Simulation summary

DFT (PBEsol) run on SnSiC2 (space group P-4m2) (remark: doubtful: it includes the strain energy of another functional's geometry) finished: ΔH_mix relative to SiC (F-43m) and SnC (F-43m) = 101.6 meV per atom
PBE+rVV10L run on ordered Sn0.75Si0.25C (space group P-43m, cubic) (remark: doubtful: it includes the strain energy of another functional's geometry) finished: ΔH_mix relative to SiC (F-43m) and SnC (F-43m) = 64.90 meV per atom